Computed values

121Sb Mössbauer spectroscopy of HfTiSbAs (P-6m2) was studied in r²SCAN, where its mean isomer shift against InSb equals 1.40 mm/s.
The 121Sb Mössbauer spectrum of FeAuSb6 (C2/m) was studied in r2SCAN+rVV10, where its mean isomer shift against InSb equals -1.22 mm/s.
121Sb Mössbauer spectroscopy of Sr2CuAgSb2 (P-6m2) was studied in r2SCAN+rVV10, where its mean isomer shift against InSb equals 1.83 mm/s.
Within r²SCAN, the 121Sb Mössbauer spectrum of Ti10RhSb5 (I422) is found to have a mean isomer shift against InSb of 2.37 mm/s.
Within r²SCAN, 121Sb Mössbauer spectroscopy of Sr3Rh4Sb4 (Immm) is found to have a mean isomer shift against InSb of 1.46 mm/s.
Within r2SCAN+rVV10, 121Sb Mössbauer spectroscopy of Na3CuSb3 (C2/m) is found to have a mean isomer shift against InSb of -0.23 mm/s.
The 121Sb Mössbauer spectrum of RaSb2Cl12 (P1) was studied in r2SCAN+rVV10, where its mean isomer shift against InSb equals 4.55 mm/s.
Within r²SCAN, the 121Sb Mössbauer spectrum of SrNiPdSb2 (P4/nmm) is found to have a mean isomer shift against InSb of 0.45 mm/s.